Calculated properties

Task: estimate the r²SCAN result for an In atom (neighbours O at 2.14, 2.16, 2.18, 2.19, 2.23 and 2.27 Å; nearest metal Zn at 3.08 Å; 6.01 Å from the defect) at an O vacancy (charge +1; the missing O was bonded to 2 In, 1 Ga and 1 Zn; nearest metals Zn at 2.2 Å, In at 2.3 Å, In at 2.3 Å, Ga at 2.5 Å and Zn at 3.3 Å) in a-InGaZnO4 (remark: not checked against measurements; a learned potential made the glass; the structure isn't a minimum in HSE06; it may ionize in a larger cell; this method's Ga and In couplings were 30 to 70% too small in two measured radicals; the isotropic part lacks core polarization; this form is never the stable one in HSE06).
Answer: isotropic hyperfine parameter a for In-115 79.2 MHz, ¹¹⁵In A-tensor principal value (smallest by absolute value) 78.2 MHz, intermediate-magnitude principal value of the ¹¹⁵In hyperfine tensor 78.3 MHz and largest-magnitude principal value of the ¹¹⁵In hyperfine tensor 81.2 MHz